First-principles data

Compound, Method, Remark, Hopping rate per path for step descent at 25 °C [s⁻¹], Hopping rate per path for step descent at 100 °C [s⁻¹], Hopping rate per path for step descent at 250 °C [s⁻¹]
lone Mg adatom at a square-microfaceted A step on Os(0001), transition-state theory on PBEsol with r²SCAN+rVV10's prefactor, the same calculation in r2SCAN+rVV10 missed its lab check on barriers, 8.8e+09, 2.7e+10, 1e+11